Simulation summary

Task: estimate the r²SCAN+rVV10 result for C$_{16}$H$_{20}$Cl$_{2}$CuN$_{4}$O$_{10}$ (#2).
Answer: μ_0M_s 0.024 T

Task: estimate the DFT (r2SCAN) result for CoPt (#12).
Answer: μ_0M_s 1.07 T and spin polarisation at the Fermi level -63 %
Experimentally, CoPt (L1_0, P4/mmm) has a saturation magnetisation of 1.01 T.

Q: What does r²SCAN+U give for K3NpF6 (P21/c)?
A: The μ_0M_s is 0.24 T.

Task: estimate the DFT (r2SCAN) result for BaCe$_{2}$ZnS$_{5}$ (#140).
Answer: μ_0M_s 0.11 T